- MgAl2O4 (Fd-3m), spinel structure, in shear on (111) along [1-10], other stresses relaxed: HSE06 on r²SCAN geometries (remark: past the first instability in r2SCAN; on a coarse k-mesh that may miss the band edges) band gap at the r2SCAN maximum stress 6.03 eV
- ruthenium monosilicide (Pm-3m), interstitial W atom (W_i): r²SCAN (remark: not checked against measurements; it pushes an atom of Si off its site) E_sol(W) vs. bulk W 8.40 eV
- β-Si3N4(0001) (NH2: 6.0 nm⁻², NH: 6.0 nm⁻²), band of the rock of NH2 bonded to Si (3 modes per cell) at the reacting site before the step N-H* + SiPh(OMe)3 → N-SiPh(OMe)2* + MeOH, 1.5 nm² surface cell: r²SCAN+rVV10 (remark: not checked against measurements) infrared intensity per cell for polarization perpendicular to the surface 4.3 km/mol
- ditungsten carbide (P-31m), Re diffusing by the vacancy mechanism, substitutional on the W site, paired with a W vacancy, chemical potentials limited by the elemental phases or spontaneous vacancy formation, competing compounds neglected: PBEsol on r²SCAN geometries (remark: the same calculation in r2SCAN missed its lab check; diffusion in real samples may be far faster) activation energy for diffusion including vacancy formation in the tungsten-rich limit 4.42 eV, activation energy for diffusion including vacancy formation in the carbon-rich limit 4.32 eV
- TiO2/HfO2 superlattice (anatase structure, (001) orientation), 5/1 stacking of cation planes, stress-free, space group C2, ideal anatase axes with a ≤ b: GGA-PBEsol (remark: the same calculation in r2SCAN+rVV10 missed its lab check; functionals disagree on whether it's polar; the cell is polar, so this may be a frozen ferroelectric's response; its symmetry isn't settled) soft phonon frequency for polarization along a 81 cm⁻¹, wavenumber of the soft transverse optical phonon polarised along b 81 cm⁻¹, soft-mode frequency along the c axis 81 cm⁻¹, proportion of the ionic dielectric response along a arising from the soft phonon 0.13, fractional soft-mode contribution to ε_ion along b 0.13, fractional soft-mode contribution to ε_ion along c 0.10
- loss of one F atom from adsorbed SiHF2 to the Pt(111) surface, leaving SiHF* and F*: r²SCAN+rVV10//rev-vdW-DF2 (remark: not checked against measurements) ΔE_rxn (species adsorbed separately) 1.44 eV
- Ni substituting for Ti at the coincidence interface of C54 TiSi2(001) with Si-terminated 3C-SiC(111), substituting on the most compressed Ti site, one solute atom per 0.59 nm², matched at 3:7 surface cells, rotated by 10.7°, SiC strained by 1.6% and 1%, with a the shortest axis and c the longest: r²SCAN (remark: not checked against measurements; an idealized interface, with no sites tried inside the SiC) solute segregation energy, referenced to a substitutional site in bulk TiSi2 (negative values favour segregation) -0.44 eV
- reaction Al(dmap)I* → Al(dmap)* + I* on Al/Cu-terminated η2-CuAl(001) (axes b < c < a), dmap: 1-dimethylamino-2-propoxide: harmonic transition-state theory on r²SCAN+rVV10//rev-vdW-DF2 (remark: the same calculation in rev-vdW-DF2 missed its lab check on barriers; the saddle has no imaginary mode on a rigid slab; a lower minimum than the products' lies just after the saddle) log₁₀(k_−1/s⁻¹), reverse step, per site with θ = 1 for each reacting adsorbate, T = 300 °C 10.6
- initially clean InP(110) after adsorption of 24.5 O atoms per nm², removal of one surface atom as PO(g), 1.47 nm² supercell: HSE06//r²SCAN+rVV10 (remark: not checked against measurements; a rebuilt layer, which a real surface needn't reach; an upper bound) ΔE_rem (minimum over sites found, any ligands supplied by the surface) 8.41 eV
- single In adatom on the Ru(10-10) surface: r²SCAN+rVV10 (remark: this method missed its lab check on barriers; the program warned about an electronic state; the slab's magnetism may be an artefact) hopping barrier along the easiest diffusion direction 0.204 eV
- am-SiO2 with a surface OH concentration of 4.1 per nm², Si atom (in F2Si; bonded to 2 F, and to 2 O of the surface) of the adsorbed product of the step O-H* + O-SiF3* → (O)2SiF2* + HF (earlier: SiF4 binds at O-H and loses F as HF), 0.69 nm⁻² coverage: r²SCAN+rVV10 (remark: one small patch, and a learned potential made the glass; the surface is metastable, as it has a lower form; the product may have lower forms) shortest Si–F bond length 1.56 Å, max. Si-F bond distance 1.57 Å, d_min(Si_ads–O_surf) 1.61 Å, d_max(Si–O) to the surface 1.62 Å, Δz above the uppermost heavy atom of the adsorbate-free surface 0.2 Å
- gaseous W(CO)5(NH3), name: amminepentacarbonyltungsten: binary-encounter-Bethe (BEB) theory on G0W0 levels//ωB97X-D3(BJ) (remark: not checked against measurements) electron-impact TICS at 50 eV 23.4 Å², electron-impact TICS at 70 eV 25.3 Å², electron-impact TICS at 100 eV 25.2 Å², electron-impact TICS at 200 eV 20.8 Å², electron-impact TICS at 500 eV 12.7 Å², electron-impact TICS at 1000 eV 7.80 Å²
- amorphous In-Ga-Zn-O (In:Ga:Zn = 2:1:3), Zn atom (bonded to 4 O; 3.42 Å from the defect) at an O vacancy holding two H (charge +2; as one H on metal and a hydroxyl; the missing O was bonded to 4 In; nearest metals In at 2.2 Å, In at 2.2 Å, In at 2.5 Å, Zn at 3.0 Å and In at 3.1 Å): HSE06 on r²SCAN geometries (remark: such values missed their lab check; a learned potential made the glass; includes a lasting rearrangement of the glass) ⁶⁷Zn quadrupole coupling constant (C_Q) 34.9 MHz
- CaAu2 (Imma), (001) single crystal, transport along [100], fully diffuse surface scattering (p = 0): r²SCAN + a Boltzmann size-effect model (remark: not checked against measurements; its bulk resistivity comes from a calculation that missed its lab check) ρ(295 K) of a square wire, w = h = 5 nm 28.6 μΩ·cm, ρ(295 K) of a square wire, w = h = 10 nm 19.3 μΩ·cm, ρ(295 K) of a square wire, w = h = 20 nm 14.4 μΩ·cm
- Cl-terminated Ge(001)-(2×1), reaction GeH2(g) + Cl* → GeH2Cl* (insertion in a surface bond) at a surface Sn atom next to Ge, 2.56 nm² supercell: r²SCAN+rVV10 ΔE_ZPE of adsorption, prior to reaction 0.13 eV, zero-point vibrational energy (ZPVE) correction to the reaction energy of the product relative to the separated reactants 0.15 eV
- monoclinic HfO2 (P21/c), Ca on Hf's site next to N on O's site, charge 0, spin 1/2, on the O site with 3 Hf at a mean 2.08 Å, about C1 symmetry, nucleus: Hf with 6 O at 2.05 to 2.25 Å and 1 N at 2.40 Å, 2.4 Å from the atom with the most spin: HSE N↑ − N↓ in the atom's Voronoi cell 0.004 electrons, Nd↑ − Nd↓ in the atom's PAW sphere 0.002 electrons